DFT results

[Ru(C4H3O6)(H2O)3] species in an aqueous medium, octahedral, doublet, ligand bound by 1 alcohol O and 2 carboxyl O, protonated at alcohol O; ligand, in any protonation state: L-tartrate by ωB97M-V/SMD//B3LYP-D4 with no outer waters → Wiberg bond order from Ru to the ligand's alcohol O 0.75, min. Wiberg BO for Ru–O(carboxyl) 0.42, maximum bond order (Wiberg) between Ru and a coordinated carboxyl O 0.44, minimum Ru–water Wiberg bond order 0.27, largest Wiberg index between ruthenium and any aqua ligand 0.29